DFT results

| crystal | symmetry | case | functional | remark | result |
|---|---|---|---|---|---|
| MnS2 | P63mc | sheet, 2 layers | rev-vdW-DF2 | - | energy of cleavage 0.36 J/m^2 |
| PdCs₂SeTe | Cm | arsenic-on-tellurium substitution, sublattice concentration 1/7 | r2SCAN+D3(BJ) | doubtful: it includes the strain energy of another functional's geometry | ΔE_sub 1.34 eV |
| Pt₃Fe₂ (100) surface | Fdd2 | 6.9 Å slab | DFT (LDA) | - | work function φ 5.53 eV |
| ScIn4N5 | Cm | (010) surface, 7.0 Å film | DFT-HSE06 | - | electron affinity χ 3.70 eV |
| Pb₂Co₃Ir₃Mn₃Si | Imm2 | - | DFT-r2SCAN | - | total magnetic moment per atom 1.28 μB/atom |
| Pd₃Au₄Mn₂ | C2/m | - | DFT-r2SCAN | not the ground state | average volume per atom 16.1 Å³ per atom |
| ZrScS | P4/nmm | - | MACE-MPA-0 (machine-learned potential) | without LO-TO splitting | ω_max(Γ) 277 cm-1 |
| SnGe₆Si₉ | Pm | neutral tin on the silicon site (site 2 of 9), 32-atom supercell, elemental reference states | DFT (LDA) | doubtful: it includes the strain energy of another functional's geometry | energy of formation 0.32 eV |
| NaBC | P-6m2 | - | DFT-PBEsol | - | incompressibility 140 GPa |
| Ni₄TiZr₃Ge₄ | P-43m | - | DFT-r2SCAN | - | effective mass of electrons 0.75 m0 |
| Cr₅W (110) surface | C2/m | 11.0 Å slab | r2SCAN+rVV10 | - | work function φ 4.26 eV |
| Mo₅Ta | P-3m1 | - | EAM (force field) | - | incompressibility 258 GPa |